Within r2SCAN-D4//PBE0-D3(BJ), the gas-phase reaction Lu(NH2)3 → Lu(NH2)2 + NH2 (remark: not checked against measurements) is found to have a bond dissociation enthalpy at 298 K of 386.9 kJ/mol.